DFT (r2SCAN) predicts that Ge at the [12̄10](101̄1) STGB in hcp Ru (tilt axis [12̄10], boundary plane (101̄1)) (Γ = 1/0.66 atoms/nm²) (remark: this method missed its lab check) has a minimum segregation energy over all sites, relative to a substitutional site in bulk Ru (negative if bound) of -0.71 eV.

RPBE gives Cu at the coincidence interface of Ru(0001) with N-terminated WC-type TaN(0001) (one solute atom per 1.01 nm², matched at 16:13 surface cells, rotated by 13.9°, TaN strained by 2.2% and 2.2%) (remark: not checked against measurements; an idealized interface, with no sites tried inside the TaN) a minimum segregation energy over all sites, relative to a substitutional site in bulk Ru (negative if bound) of -0.84 eV.

DFT (r2SCAN) predicts that Co segregant at the N-terminated Ru(0001)/TiN(111) coincidence interface (most open Ru site substituted (one solute per 1.01 nm²), 16:13 commensurate cells, misorientation 13.9°, TiN strains 0.3% and 0.3%) (remark: not checked against measurements; an idealized interface, with no sites tried inside the TiN) has an energy of the segregated solute minus that of the solute on a substitutional site in bulk Ru of -0.07 eV.

DFT (PBEsol) predicts that Ta at the coincidence interface of Ru(0001) with Si-terminated 3C-SiC(111) (one solute atom per 0.76 nm², matched at 4:3 surface cells, rotated by 30°, SiC strained by 1.4% and 1.4%) (remark: not checked against measurements; an idealized interface, with no sites tried inside the SiC) has a minimum segregation energy over all sites, relative to a substitutional site in bulk Ru (negative if bound) of -0.94 eV.

DFT (PBEsol) gives P solute at the Ru(0001)∥bcc-Ta(110) CSL interface (one solute atom per 0.76 nm², with Ta strained 0.2% and -1.8% to fit a 6:5 surface-cell match at 19.5° rotation) (remark: not checked against measurements; an idealized interface, with no sites tried inside the Ta) a minimum segregation energy over all sites, relative to a substitutional site in bulk Ru (negative if bound) of -1.17 eV.

DFT (r2SCAN) gives Mo at the coincidence interface of Ru(0001) with β-Si3N4(0001) (one solute atom per 1.58 nm², matched at 25:3 surface cells, rotated by 30°, Si3N4 strained by 2.6% and 2.6%) (remark: not checked against measurements; an idealized interface, with no sites tried inside the Si3N4) a minimum segregation energy over all sites, relative to a substitutional site in bulk Ru (negative if bound) of -0.53 eV.